With r2SCAN+rVV10, we obtain for C13H10F3NO2 [P-1] a 2p orbital population per C atom (occupied states) of 2.5, a centre of gravity of the occupied C 2p states with respect to the top of the valence band of -5.88 eV, a 1s orbital population per H atom (occupied states) of 0.7, a centre of gravity of the occupied H 1s states with respect to the top of the valence band of -6.18 eV, a 2p orbital population per O atom (occupied states) of 4.2 and a centre of gravity of the occupied O 2p states with respect to the top of the valence band of -4.96 eV.
Calculations on CuAgAu [P21/m] with DFT (r2SCAN) yield a worst-axis ρ_0λ of 13.7 ×10⁻¹⁶ Ω m².
Calculations on LiAc4RhO8 [Cmmm] with r2SCAN shifted to the HSE06 gap yield an index of refraction along a at a wavelength of 589 nm of 2.26, a n (E ∥ b, λ = 589 nm) of 2.09 and a refractive index n_c at 589 nm of 2.32.
Calculations on BaBePuN3 [P21/m] with DFT (r2SCAN) yield a magnetization M of 0.50 μB per atom.
Calculations on Y2RhCu [P21/m] with DFT (r2SCAN) yield an average QTAIM charge of Y of 1.57 e, an average QTAIM charge of Rh of -1.99 e and an average QTAIM charge of Cu of -1.15 e.
With DFT (r2SCAN), we obtain for NbPt3Al2 [P4/mmm] a calculated electronic band gap E_g with SOC included of 0.00 eV.
Calculations on Y2CoPdGe4 [Amm2] with DFT (r2SCAN) yield a formation enthalpy of -0.69 eV atom⁻¹.
Calculations on Na2CeAg2S4 [C2/m] with r2SCAN shifted to the HSE06 gap yield a RI at 589 nm (close to the ab-plane normal) of 2.52, a n (E ∥ b, λ = 589 nm) of 2.80 and a refractive index n at 5° from [100] (λ = 589 nm) of 3.24.
With DFT (r2SCAN), we obtain for Pr2H2SeS [P-3m1] an electron effective mass for density of states calculations of 0.55 m0, an effective conduction band density of states (300 K) of 1e+19 cm^-3, a gap to the next-higher conduction band of 0.00 eV, a hole effective mass of 0.36 m0, a density-of-states mass m_d* for holes of 0.74 m0 and an effective density of states in the valence band at 300 K of 1.6e+19 cm^-3.
Calculations on Y2Fe3Rh [P63/mmc] with DFT (r2SCAN) yield a magnetization M of 1.14 μB per atom.
With r2SCAN+rVV10, we obtain for AgHg2InS4 [Cm] a K/G of 4.30, a longitudinal sound velocity v_L of 3.41 km s⁻¹, a transverse wave speed c_T of 1.44 km s⁻¹, a v_m of 1.63 km s⁻¹, a T_D of 166 K and a minimum lattice thermal conductivity κ_min of 0.41 W/(m·K).
With DFT (r2SCAN), we obtain for ScMg2Al [Cmcm] a worst-axis ρ_0λ of 23.0 ×10⁻¹⁶ Ω m².
Calculations on BaCo(PO4)2 [R-3] with r2SCAN+U shifted to the HSE06 gap yield a refractive index in the long-wavelength limit of 2.13, an ε_inf of 4.52, a refractive index at a wavelength of 589 nm of 2.38, a long-wavelength birefringence of 0.020, a Δn at 589 nm of 0.047 and a direct absorption onset at α = 1 μm⁻¹ of 2.59 eV.
Calculations on RuInSn [P4/nmm] with DFT (r2SCAN) yield an unscreened intraband plasma energy of 3.99 eV, a lowest plasmon frequency of 0.83 eV, an interband transition threshold of 0.77 eV, a transparency bandwidth above the plasmon resonance of 0.00 eV, a solar energy absorption of an opaque layer of 55 % and a luminous transmittance of a 10 nm thick film of 31 %.
Calculations on Sb3O7F [Cmmm] with DFT (r2SCAN) yield a ΔE_hull of 39 meV per atom, a cohesive energy (E_coh) of 4.07 eV atom⁻¹, a mass density of 6.30 g/cm³ and a DFT+SOC formation energy of -1.478 eV atom⁻¹.
Calculations on Rh2FeGe [I4/mmm] with DFT (r2SCAN) yield a μ_Rh of 0.44 μB and a μ_Fe of 3.32 μB.
Calculations on Li2CrTiSe4 [P2/m] with DFT (r2SCAN) yield a magnetization M of 0.50 μB per atom.
With r2SCAN+rVV10, we obtain for C6H7AuN4 [P-1] an average QTAIM charge of Au of 0.30 e, an average QTAIM charge of C of 0.65 e, an average QTAIM charge of N of -1.39 e and an average QTAIM charge of H of 0.19 e.
With r2SCAN+rVV10 shifted to the HSE06 gap, we obtain for C7H9CuNO7P2 [P-1] a direct absorption onset at α = 1 μm⁻¹ of 3.61 eV, a calculated E_onset − E_g of 0.03 eV, a direct absorption onset at α = 10 μm⁻¹ of 4.10 eV, an α at 589 nm (direct transitions only) of 0.00 per μm and an ideal solar cell efficiency η (thickness L = 0.5 μm, direct absorption) of 0.7 %.
With hybrid DFT (HSE06), we obtain for KAgY2Br8 [P2/m] a calculated energy gap of 3.79 eV.
With DFT (r2SCAN), we obtain for YSc2Ga6 [P6/mmm] a reflectivity at 450 nm of 58 %, a reflectivity at 550 nm of 56 %, a reflectivity at 633 nm of 51 % and a reflectivity at 650 nm of 51 %.
Calculations on BiCuNiSe3 [P212121] with DFT (r2SCAN) yield a calculated minimum direct band gap with spin-orbit coupling of 0.31 eV.
With DFT (r2SCAN), we obtain for TiRuRhZn [P4mm] a 3d orbital population per Ti atom (occupied states) of 2.7, a centroid of the occupied Ti 3d PDOS (E_F = 0) of -2.36 eV, a 4d orbital population per Ru atom (occupied states) of 7.6, a centroid of the occupied Ru 4d PDOS (E_F = 0) of -2.09 eV, a 4d orbital population per Rh atom (occupied states) of 8.5 and a centroid of the occupied Rh 4d PDOS (E_F = 0) of -2.58 eV.
Calculations on LaBi3Ni4O12 [P1] with r2SCAN+U yield a 6p orbital population per Bi atom (occupied states) of 1.2, a centre of gravity of the occupied Bi 6p states with respect to the top of the valence band of -4.45 eV, a 3d orbital population per Ni atom (occupied states) of 8.2, a centre of gravity of the occupied Ni 3d states with respect to the top of the valence band of -2.89 eV, a 2p orbital population per O atom (occupied states) of 5.0 and a centre of gravity of the occupied O 2p states with respect to the top of the valence band of -2.97 eV.
Calculations on MgMnCr2Se6 [R3] with DFT (r2SCAN) yield a Mg-site V_zz of 0.28 ×10²¹ V/m², a η of the EFG at Mg of 0.00, a magnitude of the Mg quadrupole coupling constant of 1.37 MHz, a maximum magnesium nuclear quadrupole resonance (NQR) frequency of 0.411 MHz and a Mn-site V_zz of -0.03 ×10²¹ V/m².
With r2SCAN+rVV10, we obtain for KTl3Ce2Se6 [C2/m] a ΔE_hull of 55 meV per atom, a cohesive energy (E_coh) of 4.02 eV atom⁻¹, a mass density of 6.36 g/cm³ and a DFT+SOC formation energy of -1.250 eV atom⁻¹.
Calculations on CoRhF6 [C2] with r2SCAN+U yield a 3d orbital population per Co atom (occupied states) of 7.0, a centre of gravity of the occupied Co 3d states with respect to the top of the valence band of -2.84 eV, a 4d orbital population per Rh atom (occupied states) of 6.7, a centre of gravity of the occupied Rh 4d states with respect to the top of the valence band of -3.15 eV, a 2p orbital population per F atom (occupied states) of 5.6 and a centre of gravity of the occupied F 2p states with respect to the top of the valence band of -4.10 eV.
With DFT (r2SCAN), we obtain for Ag5Ga2Al2 [C2/m] a formation enthalpy of 0.04 eV atom⁻¹.
With DFT (r2SCAN), we obtain for MgAg4 [Immm] a mean atoms-in-molecules (AIM) basin volume for Mg of 6.3 Å^3 and a mean atoms-in-molecules (AIM) basin volume for Ag of 20.3 Å^3.
Calculations on Sr4SiP4 [P-43n] with r2SCAN+rVV10 yield an energy offset between the first and second valence bands of 0.00 eV.
Calculations on Cu2HgSiSe2S2 [C2] with DFT (r2SCAN) yield an electron effective mass for density of states calculations of 0.13 m0, an effective conduction band density of states (300 K) of 1.1e+18 cm^-3, a gap to the next-higher conduction band of 1.61 eV, a hole effective mass of 0.74 m0, a density-of-states mass m_d* for holes of 1.2 m0 and an effective density of states in the valence band at 300 K of 3.5e+19 cm^-3.
With DFT (r2SCAN), we obtain for LuNiBC [P4/nmm] a σ_abs/V for a small spherical nanoparticle in water at λ = 400–700 nm of 16 μm²/μm³ and a σ_abs/V for a small spherical nanoparticle in water at λ = 700–1350 nm of 5.7 μm²/μm³.